Simulation summary

W2Cr3Fe [Amm2] by r2SCAN+rVV10 => net magnetic moment 0.44 μB per atom